InGa2Al3Sb6 (space group R3) was studied in DFT-PBEsol (remark: without LO-TO splitting), where its highest phonon wavenumber at q = 0 (without LO–TO splitting) equals 311 cm^-1.